r²SCAN+D3(BJ) gives arsenic incorporated on the tellurium sublattice (site 6 of 9) in trigonal BiSbTe3 (space group P3m1, no. 156) (As doping level: 11.1%) a lattice parameter a of 4.272 Å, a c-axis lattice parameter of 30.37 Å, an average distance from the impurity site to the 6 nearest atoms of 3.004 Å and a volume change per atom of -5.302 %. DFT (PBE) gives a (001) slab of B1 PbSe (slab thickness = 9.3 Å) an EA of 3.8 eV. As measured, PbSe (Fm-3m) has an electron affinity of 4.2 eV. HSE06@PBE predicts that an atomically thin sheet of BiSbSe2Te (remark: doubtful) has an ionisation energy of 5.8 eV. DFT (PBE) predicts that a (110) slab of 3C-CSi (slab thickness 10.8 Å, H-passivated) (remark: doubtful: it includes the strain energy of another functional's geometry) has a surface formation energy with respect to the bulk and H2 molecules of -0.073 J m-2. SevenNet-0 (machine-learned potential) predicts that the (100) surface of PtNiGeSi (space group Pmn21) (5.4 Å film) has a surface formation energy of 1.0 J m-2. DFT (PBE) predicts that NiSbS (space group P213) has an electronic DOS in a window of about ±0.4 eV centered on the Fermi energy of 0.436 states/eV per atom. DFT (LDA) gives a neutral carbon monovacancy (site 2 of 4) in trigonal C4Si3Ta (space group P3m1, no. 156) (32-atom supercell, elemental reference states) (remark: doubtful: it includes the strain energy of another functional's geometry) a ΔEf of 2.3 eV. MACE-MPA-0 (machine-learned potential) predicts that cubic AuCuSe8Zr4 (space group F-43m, no. 216) has a formation energy of -1.1 eV atom⁻¹.